* α-cristobalite SiO2(101) with 4.9 single silanols per nm², reaction O-WCl4* + Si2H6 → O-WHCl3* + SiH2(SiH3)Cl (ligand swap with a co-reactant; following O-H* + WCl5 → O-WCl4* + HCl; the grafted W is bonded to one O and one OH of the surface), 1.63 nm² cell: RPBE//r2SCAN+rVV10 (remark: not checked against measurements; the reference surface relaxed to a lower form) precursor-state adsorption energy before reaction (negative = bound) 0.23 eV, net reaction energy including product desorption, from separated reactants to separated products -0.16 eV, reaction energy at the most stable site found, from separated reactants to separated products 0.17 eV, reaction energy to the adsorbed product state, referenced to the separated reactants, before desorption 0.36 eV, ΔE_des of the gaseous product -0.52 eV